Computed values

| Formula | Space group | System | Functional | Remark | Result | expt. |
|---|---|---|---|---|---|---|
| AuAg14Bi | Amm2, No. 38 | neutral interstitial O atom, 32-atom cell | DFT (r2SCAN) | - | largest displacement of a host atom 0.295 Å | - |
| GeTe2 | I-42d | (110) surface, 16.4 Å film | HSEsol+SOC | - | calculated E_g^dir 0.698 eV | - |
| Cd2In2O5 | R3m | (11-20) surface, 3.5 Å film | DFT (r2SCAN) | - | valence band maximum below the vacuum level 6.01 eV | - |
| MnFe15 | Pm-3m | neutral Fe vacancy (site 2 of 4), 32-atom cell | DFT (r2SCAN) | - | mean outward displacement of first-shell atoms from the defect site -0.148 Å; largest displacement of a host atom 0.148 Å | - |
| high-pressure clinoenstatite (magnesium metasilicate) | - | substitutional C impurity at the Si site, 1 in 8 | SevenNet-0 (machine-learned potential) | - | substitution energy E_sub 5.51 eV | - |
| YZr2N3 | I4/mmm, No. 139 | - | DFT-PBEsol | - | volume 12.5 A^3/atom | - |
| Z-phase NbCrN | - | (110) surface plane, 6.4 Å film | DFT (r2SCAN) | - | work function φ 3.70 eV | - |
| NiSiP2 | P3m1, No. 156 | substitutional Sn impurity at the Si site, 25% Sn | r2SCAN+SOC | - | mean density of states in a window of roughly ±0.4 eV centred on E_F 0.367 states/eV per atom | - |
| CaBe2N2 | I4/mcm, No. 140 | (100) surface plane, 5.5 Å film | DFT (r2SCAN) | - | E_vac − E_CBM 2.64 eV | - |
| Fe2CuAl3 | - | thin film exposing the (110) face, about 8 Å thick | HSE12s | - | magnetic moment per atom 0.88 μ_B/atom | - |
| HgZnSe2 | I-42d, No. 122 | - | hybrid DFT (HSE06) | - | a 5.949 Å; cell length c 11.78 Å; ρ 6.751 g/cm^3; mean NN distance 2.523 Å; shortest interatomic distance 2.475 Å | - |
| Hf3Si2 | P4/mbm, No. 127 | - | BEEF-vdW | - | mean density of states in a window of roughly ±0.4 eV centred on E_F 0.668 states/eV per atom | - |
| ScRhSi3 | Cmmm, No. 65 | (100) surface plane, 7.8 Å film | HSE12s | doubtful: it includes the strain energy of another functional's geometry | surface energy γ 1.61 J/m^2 | - |
| MgHgZn2Se2S2 | Cm | - | SevenNet-l3i5 (machine-learned potential) | - | polycrystalline transverse sound velocity 1.916 km/s; elastic Debye temperature θ_D 221.3 K | - |
| Cd4ZnS4Te | R3m, No. 160 | (11-20) surface plane, 8.3 Å film | DFT-PBEsol | - | E_vac − E_CBM 4.17 eV | - |
| Hf4Pt3Au | Pm, No. 6 | - | DFT-PBEsol | - | mean density of states in a window of roughly ±0.4 eV centred on E_F 0.658 states/eV per atom | - |
| Tl2Cu2ZrS4 | C2/m | - | PET-MAD-S 1.6 (machine-learned potential) | - | arithmetic mean of the Voigt and Reuss shear moduli 20.28 GPa; VRH Young's modulus 52.53 GPa; Poisson's ratio (Voigt–Reuss–Hill average) 0.295; longitudinal wave velocity of the polycrystalline aggregate 3.269 km/s; polycrystalline transverse sound velocity 1.762 km/s; elastic Debye temperature θ_D 211.2 K | - |
| 3R-cuprous aluminate | - | substitutional Fe impurity at the Cu site, 25% Fe | DFT-PBEsol | doubtful: the run may have ended in a false, metastable or unconverged electronic or spin state | calculated largest gap near E_F 0.214 eV; calculated ε(lowest unoccupied) − ε(highest occupied) 0.000 eV | - |
| ScAl3N4 | Amm2, No. 38 | neutral interstitial O atom, 64-atom cell | hybrid DFT (HSE06) | - | calculated largest gap near E_F 3.888 eV; calculated ε(lowest unoccupied) − ε(highest occupied) 3.888 eV | - |
| cadmium metastannate | R3c, No. 161 | - | hybrid DFT (HSE06) | - | stiffness matrix element C44 80.74 GPa; Poisson's ratio (Voigt–Reuss–Hill average) 0.301; longitudinal wave velocity of the polycrystalline aggregate 6.178 km/s; polycrystalline transverse sound velocity 3.296 km/s; elastic Debye temperature θ_D 474.4 K | CdSnO3 (perovskite structure, Pnma): longitudinal speed of sound 6.33 km/s (polycrystal), transverse speed of sound 3.38 km/s (polycrystal) |
| Sc2HfIn3 | P4/mmm, No. 123 | - | MACE-MPA-0 (machine-learned potential) | - | stiffness matrix element C44 60.43 GPa; Poisson's ratio (Voigt–Reuss–Hill average) 0.262; longitudinal wave velocity of the polycrystalline aggregate 4.193 km/s; polycrystalline transverse sound velocity 2.382 km/s; elastic Debye temperature θ_D 280.5 K | - |
| Co6Ga4SnGe3 | C2, No. 5 | - | hybrid DFT (HSE06) | doubtful: it includes the strain energy of another functional's geometry | mixing enthalpy with respect to Immm Co3Ga2Ge2 and Immm Co3Ga2Sn2 48.12 meV per atom | - |
| Sn4GeSi3 | Amm2, No. 38 | neutral interstitial F atom, 32-atom cell, from the pure elements | r2SCAN+D3(BJ)-ATM | - | formation enthalpy -2.31 eV | - |
| Ga7P6As | R3m, No. 160 | substitutional Si impurity at the Ga site (site 6 of 7), 1 in 21 | DFT (r2SCAN) | - | substitution energy E_sub 1.84 eV | - |